First-principles data

1. ferroelectric Pca21-phase ZrO2 with uncompensated V_O (3.12% of O sites), (001) film at -2% biaxial strain, Zr32O62 cell, lowest unconstrained path found for polarization reversal in 32 formula units: r2SCAN (remark: not checked against measurements; the path passes a structure below both polar states; a path that begins at a vacancy wasn't tried) switching barrier 29.8 meV per formula unit
2. amorphous InGaZnO4 of low density (4.75 g/cm³), Zn atom (bonded to 4 O; 3.41 Å from the defect) at an O vacancy holding two H (charge 0; as two H on metals; the missing O was bonded to 1 In and 3 Zn; nearest metals Zn at 1.8 Å, In at 1.9 Å, Zn at 2.0 Å, Zn at 3.2 Å and Zn at 3.2 Å): r2SCAN (remark: such values missed their lab check; a learned potential made the glass; includes a lasting rearrangement of the glass) quadrupole coupling C_Q of ⁶⁷Zn 27.0 MHz, field-gradient asymmetry η 0.72
3. cubic yttrium sesquioxide, bismuth incorporated on the yttrium sublattice, charge -1, spin 1/2, on the Y site with 6 O at a mean 2.28 Å, about C3 symmetry, nucleus: O with 3 Y at 2.20 to 2.30 Å and 1 Bi at 2.37 Å, 2.37 Å from the atom with the most spin, mean of 3 alike: r2SCAN on HSE06 geometries (remark: this charge is never the stable one) quadrupole coupling eQVzz/h of ¹⁷O -2.23 MHz, net spin on the atom (in its Voronoi cell) 0.059 electrons
4. aqueous conversion of [Cu(CN)2(H2O)]⁻ (T-shaped, singlet, ligand bound by 2 C) to [Cu(CN)2(H2O)2]⁻ (seesaw, singlet, ligand bound by 2 C), balanced by liquid water; ligand, in any protonation state: cyanide: PBE0-D3(BJ)/SMD//B3LYP-D4 with no outer waters (remark: not checked against measurements) standard Gibbs energy change at 25 °C 13.6 kJ/mol
5. the reaction SiCH3* + H* → CH4* + Si* on Si-terminated tetragonal MoSi2(112) precovered with 14.5 O per nm², 1.24 nm² cell: RPBE//rev-vdW-DF2 (remark: the surface itself rearranges; the layer rearranges into a higher form than its reference, and a lower one may exist; the layer has a lower arrangement that the search missed; may include a further rebuilding of the surface) reverse activation barrier from the separately adsorbed products 2.06 eV
6. aqueous [V(H2PO4)(OH)(H2O)4]⁺, octahedral, triplet, ligand bound by 1 phosphoryl O, protonated at phosphoryl O ×2; ligand, in any protonation state: phosphate: ωB97M-V/SMD//B3LYP-D4 with no outer waters Wiberg bond order from V to the ligand's phosphoryl O 0.47, Wiberg bond order from V to hydroxide 0.89, lowest Wiberg bond order from V to water 0.27, highest Wiberg bond order from V to water 0.30
7. TaCl5 adsorbed on bare GaAs(110), coverage 0.74 per nm², intact: HSE06-D3//r2SCAN+rVV10 (remark: the same calculation in r2SCAN+rVV10 missed its lab check) adsorption energy (negative if bound) -1.89 eV
8. freestanding HfO2 membrane with (001) faces and 6 cation layers, derived from the antipolar orthorhombic Pbca polymorph, clean film indexed on a 10.0 × 5.2 × 5.0 Å cell, 1 Al_Hf with 1 interstitial H per 52 Å² surface supercell, dopants in the outer cation layer: PBEsol on r2SCAN+rVV10 geometries (remark: the same calculation in r2SCAN+rVV10 missed its lab check) segregation energy from the film's middle (negative if favorable) -1.927 eV per Al
9. AlN(10-10) with one F on each top Al and one H on each top N, recoil ejection of Al from the surface, Al atom 2.45 Å below the topmost atom, with 4 Al-N bonds to the surface, 23.61 eV recoil along the outward surface normal, 0.93 nm² cell, 0 K, single trajectory: r2SCAN molecular dynamics kinetic energy of the Al along the normal (at 91.17 fs) 2.77 eV
10. SnS-type Janus monolayer Si2STe having Si–S atoms on the top face and Si–Te atoms on the bottom face, with the off-centring along the diagonal, lattice relaxed independently: LDA (remark: not checked against measurements; the gap closes away from the polar form, so it's sensitive to the k-mesh; the gap closes, so it's sensitive to the k-mesh) energy relative to the polar form 38.39 meV per 4-atom cell
11. hydroxylated monoclinic HfO2(-111), with 2.3 terminal OH and 2.3 bridging OH per nm², band of the symmetric C-H stretch of CH2 bonded to C and Si (one mode per cell) at the reacting site after the step O-H* + Si(nPr)Cl3 → O-Si(nPr)Cl2* + HCl, 1.3 nm² cell: PBEsol (remark: not checked against measurements; the product may have lower forms) infrared intensity (per cell, field normal to the surface) 0.0 km/mol
12. monoclinic zirconium(IV) oxide (P21/c), fluorine interstitial defect next to niobium incorporated on the zirconium sublattice, charge -2, spin 1, about C1 symmetry, nucleus: Nb with 7 O at 2.07 to 2.35 Å, part of the defect and with the most spin: DD-PBE0 on HSE06 geometries (remark: not checked against measurements) quadrupole coupling eQVzz/h of ⁹³Nb -60.2 MHz